When the band of the Si-O stretch of OH bonded to Si (mixed with the motion of the slab's own bonds; the higher in wavenumber of 2 such; one mode per cell) at the reacting site after the step O-H* + SiMe2(NMe2)2 → O-SiMe(NMe2)2* + CH4 on hydroxylated α-cristobalite SiO2(101) (single silanols, 4.9 OH/nm²) (1.6 nm² supercell) is calculated with DFT (PBEsol) (remark: not checked against measurements; the product may have lower forms; rough, from few k-points), the in-plane IR intensity per cell (x + y) is 34 km/mol.
We ran LAK on r²SCAN geometries on an In atom (bonded to 5 O; 3.50 Å from the defect) at interstitial H (charge +1; as a hydroxyl; nearest metals Zn at 2.5 Å, Zn at 2.5 Å, In at 2.8 Å, Zn at 3.4 Å and In at 3.5 Å) in reduced-density amorphous InGaZnO4 (ρ = 5.53 g cm⁻³) (remark: such values missed their lab check, which had only other elements; a learned potential made the glass; the sign means little, as η is near 1) and found that its nuclear quadrupole interaction constant C_Q(¹¹⁵In) is -228 MHz.